Computed values

K2CuCdSiAs3 (Pm, #6)
functional: r2SCAN+rVV10
average volume per atom: 29 Å³/atom